Calculated properties

crystal; symmetry; method; result
half-Heusler YPdBi; F-43m; PBE; "Voigt–Reuss–Hill shear modulus 36.87 GPa; Young's modulus (Voigt–Reuss–Hill average) 95.58 GPa; single-crystal elastic constant C11 124.0 GPa; single-crystal elastic constant C12 55.30 GPa; single-crystal elastic constant C44 38.66 GPa; νH 0.296"
TiMoCN; Cm; SevenNet-0 (machine-learned potential); "Voigt–Reuss–Hill shear modulus 51.69 GPa; Young's modulus (Voigt–Reuss–Hill average) 144.6 GPa"
Mn3Rh3Sn2; P4mm, no. 99; PET-OMat-S (machine-learned potential); "Voigt–Reuss–Hill shear modulus 51.94 GPa; Young's modulus (Voigt–Reuss–Hill average) 132.1 GPa; single-crystal elastic constant C11 139.0 GPa; single-crystal elastic constant C12 54.12 GPa; single-crystal elastic constant C13 87.84 GPa; single-crystal elastic constant C33 141.6 GPa"
Mn3Co6Ga2Si; I4/mmm, no. 139; MACE-MPA-0 (machine-learned potential); "Voigt–Reuss–Hill shear modulus 95.70 GPa; Young's modulus (Voigt–Reuss–Hill average) 243.9 GPa; single-crystal elastic constant C11 343.3 GPa; single-crystal elastic constant C12 51.56 GPa; single-crystal elastic constant C13 148.9 GPa; single-crystal elastic constant C33 234.0 GPa"